Computed values

Formula, Symmetry, Functional, Remark, Highest zone-center phonon frequency [cm⁻¹]
Sr3Ga2As4, "C2/c, no. 15", r²SCANh, without LO-TO splitting, 242
Zn(OH)2·H2O, "P1, no. 1", r2SCAN meta-GGA, without LO-TO splitting, 3688